DFT results

crystal & symmetry & case & theory & remark & result \\
\hline
CdHfO3 & Cmcm & on the lattice of CaHfO3 & HSE06 hybrid DFT & - & lowest optical phonon at the zone centre (negative if imaginary) 36.94 cm⁻¹ \\
AlB2N2P & I-4m2 & - & vdW-DF2 & - & lowest optical phonon at the zone centre (negative if imaginary) 174.4 cm⁻¹ \\
YInCO & P63mc & - & HSE06 hybrid DFT & - & lowest optical phonon at the zone centre (negative if imaginary) 61.78 cm⁻¹ \\
CsNaCd2As2 & P-3m1 & - & PET-OMat-S+D3(BJ) (machine-learned potential) & doubtful: it relaxed to a cell whose proportions differ from the given one's by over 8% & lowest optical phonon at the zone centre (negative if imaginary) 50.06 cm⁻¹ \\
BaMg2As2 & I4/mmm & - & r2SCAN meta-GGA & - & lowest optical phonon at the zone centre (negative if imaginary) 51.09 cm⁻¹; mean lattice thermal conductivity at 300 K 3.259 W/(m K); lattice thermal conductivity across the c axis at 300 K 4.046 W/(m K); lattice thermal conductivity along the c axis at 300 K 1.684 W/(m K); mean lattice thermal conductivity at 300 K with a single isotope of each element 3.420 W/(m K) \\
HgSbO2I & P21/m & - & DFT (PBEsol) & - & lowest optical phonon at the zone centre (negative if imaginary) 22.34 cm⁻¹ \\
PbSi6C7 & R3m & - & r2SCAN meta-GGA & - & lowest optical phonon at the zone centre (negative if imaginary) 66.00 cm⁻¹; mean lattice thermal conductivity at 300 K 125.8 W/(m K); lattice thermal conductivity across the c axis at 300 K 174.2 W/(m K); lattice thermal conductivity along the c axis at 300 K 29.06 W/(m K); mean lattice thermal conductivity at 300 K with a single isotope of each element 137.2 W/(m K) \\
Ta2Ge & I4/mmm & on the lattice of Ta2Sn & HSE06 hybrid DFT & - & lowest optical phonon at the zone centre (negative if imaginary) 131.5 cm⁻¹ \\